[GGA-PBE] AlBiSc2O6 [R3]: electron band mass = 0.90 m0
[GGA-PBEsol] hexagonal diamond (carbon), pressurized to 4 GPa: electron band mass = 0.37 m0 [experiment: C (diamond, Fd-3m) at ambient pressure: electron mass = 0.386 m_e (single crystal, conductivity, time-resolved cyclotron resonance)]